Calculated properties

1. K2AuSb [P63/mmc]: r2SCAN+rVV10 net magnetization 0.00 μB/atom
2. ordered GeTe0.5S0.5 [Cm]: DFT (r2SCAN) calculated Kane energy EP of the lowest direct interband transition 1.80 eV
3. Ti2NbHgC [P4/mmm]: DFT (PBE) formation enthalpy -0.38 eV atom⁻¹
4. Nd2Ti2O5S2 [I4/mmm]: hybrid DFT (HSE06) (remark: without LO-TO splitting) maximum zone-center phonon frequency (no LO-TO splitting) 902 1/cm